Q: What does r2SCAN+rVV10 give for HfCl4 adsorbed on a full inhibitor layer of ethanol (bound by EtOH → C2H5O* + ½ H2; 6.7 per nm²) on pristine W(110) (lateral cell area: 1.48 nm²)?
A: The d(Hf_mol···H_inh), shortest is 3.23 Å, the precursor Hf height above the top non-hydrogen atom of the undisturbed layer is 2.7 Å and the net charge of the adsorbed molecule by Bader charge analysis is -0.06 e.

Task: estimate the r2SCAN+rVV10 result for tetrakis(dimethylamido)hafnium adsorbed on a full inhibitor layer of butanethiol (bound by BuSH → C4H9S* + ½ H2; 5.9 per nm²) on pristine Mo(110) (lateral cell area: 1.54 nm²).
Answer: d(Hf_mol···H_inh), shortest 3.46 Å, precursor Hf height above the top non-hydrogen atom of the undisturbed layer 4.1 Å and net charge of the adsorbed molecule by Bader charge analysis 0.02 e

Q: What does r2SCAN+rVV10 give for tetrakis(tert-butoxo)hafnium adsorbed on a full inhibitor layer of butanethiol (bound by BuSH → C4H9S* + ½ H2; 6.1 per nm²), less one molecule per cell, on pristine Cu(111) (lateral cell area: 1.48 nm²)?
A: The d(Hf_mol···H_inh), shortest is 2.97 Å, the precursor Hf height above the top non-hydrogen atom of the undisturbed layer is 3.1 Å and the net charge of the adsorbed molecule by Bader charge analysis is 0.02 e.

Q: What does r2SCAN+rVV10 give for tetrakis(dimethylamido)hafnium adsorbed on a full inhibitor layer of pivalic acid (bound by tBuCOOH + NH2* → C5H9O2* + NH3; 3.4 per nm²) on amorphous Si3N4 with 4.3 NH2 and 4.3 NH per nm² (1.16 nm² cell) (remark: one patch of a glass that a learned potential made; the slab has a lower form)?
A: The d(Hf_mol···H_inh), shortest is 3.44 Å, the precursor Hf height above the top non-hydrogen atom of the undisturbed layer is 2.9 Å and the net charge of the adsorbed molecule by Bader charge analysis is 0.01 e.

Q: What does r2SCAN+rVV10 give for tetrakis(dimethylamido)hafnium adsorbed on a full inhibitor layer of 3-hexyne (bound by hexyne → C6H9* + ½ H2; 3.2 per nm²) on pristine Ru(0001) (lateral cell area: 1.57 nm²)?
A: The d(Hf_mol···H_inh), shortest is 3.08 Å, the precursor Hf height above the top non-hydrogen atom of the undisturbed layer is 2.9 Å and the net charge of the adsorbed molecule by Bader charge analysis is 0.03 e.

Q: What does r2SCAN+rVV10 give for HfCl4 adsorbed on a full inhibitor layer of bis(dimethylamino)dimethylsilane (bound by SiMe2(NMe2)2 + H* → SiC4H12N* + C2H7N; 3.1 per nm²) on amorphous Ta2O5 surface bearing 4.7 OH groups per nm² (lateral cell area: 1.27 nm²) (remark: one patch of a glass that a learned potential made; the slab has a lower form)?
A: The d(Hf_mol···H_inh), shortest is 2.86 Å, the precursor Hf height above the top non-hydrogen atom of the undisturbed layer is 1.5 Å and the net charge of the adsorbed molecule by Bader charge analysis is -0.01 e.

Q: What does r2SCAN+rVV10 give for HfCl4 adsorbed on a full inhibitor layer of butylphosphonic acid (bound by BuPO3H2 + OH* → PC4H10O3* + H2O; 5.6 per nm²) on model native oxide of Cu: Cu2O(100), bridging OH coverage 5.6 per nm² (lateral cell area: 1.43 nm²)?
A: The d(Hf_mol···H_inh), shortest is 2.82 Å, the precursor Hf height above the top non-hydrogen atom of the undisturbed layer is 3.4 Å and the net charge of the adsorbed molecule by Bader charge analysis is 0.00 e.

Task: estimate the r2SCAN+rVV10 result for HfCl4 adsorbed on a full inhibitor layer of ethanol (bound by EtOH → C2H5O* + ½ H2; 6.7 per nm²) on bare TiN(100) slab (lateral cell area: 1.78 nm²).
Answer: d(Hf_mol···H_inh), shortest 3.06 Å, precursor Hf height above the top non-hydrogen atom of the undisturbed layer 3.3 Å and net charge of the adsorbed molecule by Bader charge analysis 0.00 e

Q: What does r2SCAN+rVV10 give for tetrakis(tert-butoxo)hafnium adsorbed on a full inhibitor layer of (dimethylamino)trimethylsilane (bound by SiMe3(NMe2) + H* → SiC3H9* + C2H7N; 2.8 per nm²), less one molecule per cell, on amorphous SiO2 surface bearing 4.1 OH groups per nm² (lateral cell area: 1.45 nm²) (remark: one patch of a glass that a learned potential made; the slab has a lower form)?
A: The d(Hf_mol···H_inh), shortest is 3.03 Å, the precursor Hf height above the top non-hydrogen atom of the undisturbed layer is 2.3 Å and the net charge of the adsorbed molecule by Bader charge analysis is 0.02 e.

Q: What does r2SCAN+rVV10 give for tetrakis(dimethylamido)hafnium adsorbed on a full inhibitor layer of butylamine (bound by BuNH2 + OH* → C4H10N* + H2O; 4.2 per nm²), less one molecule per cell, on amorphous HfO2 surface bearing 6.7 OH groups per nm² (lateral cell area: 1.19 nm²) (remark: one patch of a glass that a learned potential made; the adsorbed precursor has a lower state, perhaps behind a barrier)?
A: The d(Hf_mol···H_inh), shortest is 3.10 Å, the precursor Hf height above the top non-hydrogen atom of the undisturbed layer is 1.0 Å and the net charge of the adsorbed molecule by Bader charge analysis is 0.02 e.

Q: What does r2SCAN+rVV10 give for HfCl4 adsorbed on a full inhibitor layer of 3-hexyne (bound by hexyne → C6H9* + ½ H2; 3.4 per nm²), less one molecule per cell, on bare Co(0001) (1.47 nm² cell)?
A: The d(Hf_mol···H_inh), shortest is 3.27 Å, the precursor Hf height above the top non-hydrogen atom of the undisturbed layer is 1.1 Å and the net charge of the adsorbed molecule by Bader charge analysis is -0.04 e.